Calculated properties

Crystal  Space group  Case  Theory  Remark  Result
Ba2In5As5  Pnma  -  r2SCAN+rVV10 and r2SCAN  -  hole polaron effective mass 0.79 m_e
FePt6Au  P4/mmm  -  r2SCAN + SOC  -  magnetocrystalline energy 1.1 meV per magnetic atom
triclinic V3BiSr2O11  No. 2  Mo(V) defect, 2i site at (0.14, 0.11, 0.84), under the growth conditions most favorable for the defect  r2SCAN with HSE06 band edges  further charges may be stable  formation energy for EF in the middle of the band gap -0.09 eV
TiRh2Ir  P4/mmm  193Ir Mössbauer spectrum  DFT (r2SCAN)  -  iridium quadrupole splitting Δ -1.18 mm/s; iridium electric field gradient (Vzz) -7.63 ×10²¹ V/m²; Ir quadrupolar asymmetry parameter ηQ 0.00
monoclinic Hg2Cs2P2Se6  No. 12  -  r2SCAN+rVV10  -  magnitude of CQ(Hg) 438 MHz; highest NQR transition frequency for Hg 219 MHz
tetragonal Al4RhCo3  No. 123  -  DFT (r2SCAN)  -  paramagnetic Curie–Weiss temperature -36 K
monoclinic K3MoO7P  No. 12  temperature: 300 K  DFT (r2SCAN)  -  cutoff frequency for 90% of the phonon heat transport 374 cm⁻¹
trigonal SiO2 (10-10) covered by tetragonal ZrO2 (100)  -  -  r2SCAN+rVV10  -  minimum distance across the interface d_min 1.62 Å
GeIrSe  P21/c  -  DFT (r2SCAN)  -  magnitude of CQ(Ir) 291 MHz; highest NQR transition frequency for Ir 147 MHz
tetragonal Ir2PrGe2  No. 129  recoil-free γ-ray resonance absorption by iridium-193  DFT (r2SCAN)  -  average Mössbauer isomer shift (IS) referenced to iridium metal 0.10 mm/s
TiSi2 (010) [Cmcm] covered by cubic Sc3InN (100)  -  -  r2SCAN+rVV10  the work of separation and contact potential missed their lab checks  interfacial work of separation 2.58 J m-2; contact potential difference V_CPD -1.51 eV
Ca5Si2O8(CO3)  P21/c  interstitial Ca  r2SCAN with HSE06 band edges  further charges may be stable  classical barrier ΔEb for non-radiative hole capture in the +1 charge state 0.27 eV
monoclinic Hg2As3Cl  No. 15  -  r2SCAN+rVV10  -  mercury electric field gradient (Vzz) -58.2 ×10²¹ V/m²; Hg quadrupolar asymmetry parameter ηQ 0.11; magnitude of CQ(Hg) 545 MHz; highest NQR transition frequency for Hg 273 MHz
monoclinic Cu4KAsS4  No. 4  r2SCAN-optimized structure  G0W0@r2SCAN  -  computed bandgap energy 2.25 eV
trigonal Zr2HfSe6  No. 164  mobile holes (h⁺)  HSE06 + SOC  -  Seebeck coefficient at 300 K and a carrier concentration of 1e+21 cm⁻³ 29 uV/K
tsumoite (bismuth monotelluride)  -  conduction-band electrons  r2SCAN + SOC  The undoped crystal's own electrons and holes change the coefficient by 10 μV/K or more up to 10²⁰ per cm³ at 300 K, up to 10²⁰ at 600 K and up to 10²⁰ at 900 K, and the second set's often at heavier doping and lower temperature too. Those values, of which some even have their sign reversed, hang on the overlap, and on giving electrons and holes the same relaxation time. r2SCAN can close a real gap. HSE06 gives these bands no gap  Seebeck coefficient at 600 K and a carrier concentration of 1e+18 cm⁻³ 6 uV/K; Seebeck coefficient at 600 K and a carrier concentration of 1e+19 cm⁻³ 0 uV/K; Seebeck coefficient at 600 K and a carrier concentration of 1e+20 cm⁻³ -63 uV/K; Seebeck coefficient at 600 K and a carrier concentration of 1e+21 cm⁻³ -58 uV/K